Computed values

1. C2/m Al$_2$O$_3$(100)/Fm$\bar{3}$m Rh(110): r2SCAN+rVV10 (remark: an idealized interface; this method failed its lab check) inverse interface capacitance with relaxed ions 0.3 m²/F, added equivalent oxide thickness with relaxed ions 0.1 Å
2. Pnma YFeO$_3$(110)/R$\bar{3}$c TeO$_3$(01$\bar{1}$2): r2SCAN+rVV10 with HSE06 band edges valence offset (film less substrate) 1.51 eV, conduction offset (film less substrate) 2.00 eV
3. amorphous Lu0.9Ti0.1O1.55 on GaN: dielectric-dependent PBE0 (remark: a learned potential made the glass) calculated insulator gap 5.665 eV
4. Pt(111) on ZrO2(101) (tetragonal zirconia structure): r2SCAN+rVV10 (remark: this method failed a lab check: a work of adhesion's change between two substrates) work of separation 1.31 J/m², work of adhesion (at most twice the metal's surface energy) 1.31 J/m², contact angle 112 degrees
5. P$\bar{4}$m2 Ga$_2$AsP(100) [zincblende (110)]/Pnma Bi$_2$S$_3$(100): r2SCAN+rVV10 work of separation 0.50 J/m², shortest distance across 2.44 Å, interface dipole 0.63 eV
6. P6$_3$/mmc Li$_3$P(10$\bar{1}$1)/P6$_3$mc ZnO(10$\bar{1}$0): r2SCAN+rVV10 work of separation 1.53 J/m², shortest distance across 1.86 Å, interface dipole -1.68 eV
7. interface of Hg$_{0.5}$Zn$_{0.5}$Te with InSb grown on MgTe(110): HSE06 with spin–orbit coupling hole barrier from the first layer into the second -0.459 eV, calculated first layer's gap 0.523 eV, calculated second layer's gap 0.115 eV
8. Fm$\bar{3}$m PrN(100)/R$\bar{3}$m GaGeTe(0001): r2SCAN+rVV10 with HSE06 band edges (remark: 4f levels left out) valence offset (film less substrate) 0.59 eV, conduction offset (film less substrate) 0.21 eV